DFT results

| Compound | System | Method | Remark | Result |
|---|---|---|---|---|
| isolated ZnO(10-10) slab of 6 cation planes built from the P6_3mc wurtzite phase | bare | r2SCAN+rVV10 | not checked against measurements; the k-mesh can miss a band edge | ionisation energy (mean of both faces) 5.92 eV; electron affinity (mean of both faces) 4.81 eV; calculated band gap (counting any surface states) 1.10 eV |
| free-standing (101) slab of tetragonal (P42/nmc) HfO2 with 5 cation layers | indexed on a 3.6 × 3.6 × 5.2 Å cell, with 3 H2O taken up on each face per 45 Å² cell | r2SCAN+rVV10 | the same calculation in HSE06 missed its lab check; it may have no barrier to the lower form; sensitive to the arrangement of H; only metastable; the k-mesh can miss a band edge | ionisation energy (from the bulk band edge, mean of both faces) 6.42 eV |
| a free-standing (001) film of 6 cation layers cut from brookite (Pbca) TiO2 | indexed on a 9.2 × 5.4 × 5.1 Å cell, with 1 × (O replaced by 2 F) on each face per 50 Å² cell | r2SCAN+rVV10 | the same calculation in HSE06 missed its lab check; the k-mesh can miss a band edge | ionisation energy (from the bulk band edge, mean of both faces) 7.78 eV |
| unsupported (001) nanosheet comprising 4 cationic layers of orthorhombic Pbcn-Hf0.5Zr0.5O2 | indexed on a 5.0 × 5.7 × 5.2 Å cell, Hf and Zr in alternate planes, bare | HSE06 on r2SCAN+rVV10 geometries | not checked against measurements; the k-mesh can miss a band edge | ionisation energy (mean of both faces) 7.62 eV; electron affinity (mean of both faces) 2.55 eV; calculated band gap (counting any surface states) 5.07 eV |
| isolated slab of 6 cation layers cleaved from bulk α-Al2O3 (corundum, R-3c) along the (11-20) plane | indexed on a 4.8 × 4.8 × 13.0 Å cell, at +2% biaxial strain, bare | r2SCAN+rVV10 | not checked against measurements; the k-mesh can miss a band edge | ionisation energy (mean of both faces) 7.17 eV; electron affinity (mean of both faces) 3.23 eV; calculated band gap (counting any surface states) 3.94 eV |
| free-standing (110) slab of monoclinic (P21/c) ZrO2 with 8 cation layers | with 3 HF taken up on each face per 39 Å² cell | one-shot HSE06 on r2SCAN+rVV10 orbitals and geometries | this method missed its lab check; sensitive to the arrangement of H; the k-mesh can miss a band edge | ionisation energy (from the bulk band edge, mean of both faces) 8.74 eV |
| isolated AlN(0001) slab of 4 cation planes built from the P6_3mc wurtzite phase | 2×2 cell, with 3 × (OH⁻ added on the positive face and H⁺ added on the negative face) per 33 Å² cell | one-shot HSE06 on r2SCAN+rVV10 orbitals and geometries | not checked against measurements; sensitive to the arrangement of H; the k-mesh can miss a band edge | ionisation energy (polarization's positive face) 5.46 eV; ionisation energy (polarization's negative face) 4.22 eV; electron affinity (polarization's positive face) 2.05 eV; electron affinity (polarization's negative face) 0.81 eV; calculated band gap (counting any surface states) 3.41 eV |
| a free-standing (100) film of 4 cation layers cut from rock salt (Fm-3m) GaN | bare | HSE06 on r2SCAN+rVV10 geometries | not checked against measurements; the k-mesh can miss a band edge | ionisation energy (mean of both faces) 5.12 eV; electron affinity (mean of both faces) 3.66 eV; calculated band gap (counting any surface states) 1.45 eV |
| unsupported (110) nanosheet of 10 cation layers taken from cubic rock-salt MgO (Fm-3m) | 2×2 cell, with 2 × (O added as a peroxide) on each face per 50 Å² cell | r2SCAN+rVV10 | the same calculation in HSE06 missed its lab check; the k-mesh can miss a band edge | ionisation energy (from the bulk band edge, mean of both faces) 6.02 eV |
| substrate-free cubic CeO2 film (Fm-3m fluorite phase, (110) orientation, 8 cation layers) | bare | r2SCAN+rVV10 | the same calculation in HSE06 missed its lab check; the k-mesh can miss a band edge | ionisation energy (from the bulk band edge, mean of both faces) 5.51 eV |
| free-standing (101) slab of tetragonal (P42/nmc) Hf0.5Zr0.5O2 with 6 cation layers | indexed on a 3.6 × 3.6 × 5.2 Å cell, Hf and Zr in alternate planes, bare, doped with 1 La for Hf and 1 interstitial H per 45 Å² cell, dopants in the middle layers | r2SCAN+rVV10 | not checked against measurements; the doped film is only metastable; the k-mesh can miss a band edge | ionisation energy (face with the higher vacuum level) 7.14 eV; ionisation energy (face with the lower vacuum level) 6.76 eV; electron affinity (face with the higher vacuum level) 3.08 eV; electron affinity (face with the lower vacuum level) 2.70 eV; calculated band gap (counting any surface states) 4.06 eV |
| free-standing (01-11) film of 6 cation layers cut from hexagonal (P-3m1) La2O3 | indexed on a 3.9 × 3.9 × 6.1 Å cell, 2×1 cell, with 3 HCl taken up on each face per 55 Å² cell | one-shot HSE06 on r2SCAN+rVV10 orbitals and geometries | this method missed its lab check; sensitive to the arrangement of H; the k-mesh can miss a band edge | ionisation energy (from the bulk band edge, face with the higher vacuum level) 8.23 eV; ionisation energy (from the bulk band edge, face with the lower vacuum level) 8.18 eV |
| a free-standing (-201) film of 6 cation layers cut from β (C2/m) Ga2O3 | indexed on a 12.2 × 3.0 × 5.8 Å cell, 2×1 cell, with 2 HF taken up on each face per 45 Å² cell | r2SCAN+rVV10 | the same calculation in HSE06 missed its lab check; sensitive to the arrangement of H; the k-mesh can miss a band edge | ionisation energy (from the bulk band edge, mean of both faces) 7.08 eV |